DFT results

| Formula | Space group | Case | Method | Remark | Result |
|---|---|---|---|---|---|
| (11-20) TaAlN2 surface | P3m1, #156 | d_slab = 7.8 Å | DFT-PBEsol | - | calculated band gap 0.00 eV |
| RuIrCu2Al8 | C222 | - | DFT-HSE06 | - | density of states within about 0.4 eV of the Fermi level 0.314 states/eV per atom |
| Zn4HfSnO8 | P2/m, #10 | neutral vacant oxygen site (next to 1 Sn and 2 Zn), 28-site supercell | DD-RSH-CAM | - | calculated widest gap near the Fermi level 3.699 eV; calculated gap between filled and empty levels 3.699 eV |
| LaTiP2O8 | C2, #5 | chlorine dopant on an oxygen site (site 4 of 4), sublattice concentration 1/32 | DFT-r2SCAN | - | lattice constant a 8.124 Å; lattice constant b 5.319 Å; lattice constant c 7.337 Å; mean distance from the doped site to its nearest neighbour 2.020 Å; change in volume per atom 2.503 % |
| (111) Fe surface | Fm-3m, #225 | d_slab = 9.8 Å | DFT-PBEsol | doubtful | density of states within about 0.2 eV of the Fermi level 1.603 states/eV per atom; spin polarisation near the Fermi level 14.41 %; largest spin moment on one atom 1.231 μB |
| MoBr4 | C2/m, #12 | neutral vacant bromine site (site 1 of 3), 30-site supercell | PBEsol+DMFT | - | largest lasting moment of a d shell in the paramagnet 2.447 μB; largest instantaneous moment of a d shell 2.775 μB |
| CdBr2 | P63mc, #186 | two-dimensional (2D) nanosheet, 1L | DFT (LDA) | - | electron affinity 4.11 eV |
| Ti6In2N | - | (111)-oriented film, roughly 10 angstroms thick, using the ordered phase's crystallographic axes, outermost indium atoms replaced by iron | DFT (LDA) | doubtful | work function 4.50 eV |
| LaYGa2O6 | R32, #155 | - | SevenNet-0 (machine-learned potential) | - | volume 11.8 Å³ per atom |
| Sm3YRh4 | Im-3m, #229 | - | DFT-r2SCAN | - | volume 20.9 Å³ per atom |
| Y4CoGa3 | Pmm2, #25 | neutral vacant gallium site (site 1 of 3), 32-atom supercell, referenced to the pure elements | DFT (LDA) | doubtful: it includes the strain energy of another functional's geometry | formation energy 2.45 eV |
| Ag4Ge2S4TeSe | Cm, #8 | - | DFT-r2SCAN | - | mean electron effective mass 0.14 electron masses |
| Ni3AgAl2 | P4/mmm, #123 | - | PBEsol+DMFT | - | calculated band gap 0.00 eV |
| MnFePdNi | P3m1, #156 | - | DFT-r2SCAN | doubtful: it includes the strain energy of another functional's geometry | formation energy 0.19 eV per atom |
| (001) AuBiAs surface | P213, #198 | d_slab = 13.1 Å | BEEF-vdW | doubtful: it includes the strain energy of another functional's geometry | surface energy 0.39 J/m² |
| Ba2ZnSi3 | Fmmm, #69 | neutral vacant barium site (next to 8 Si and 4 Zn), 24-atom supercell, referenced to the pure elements | OFR2 | doubtful: it includes the strain energy of another functional's geometry | formation energy 2.52 eV |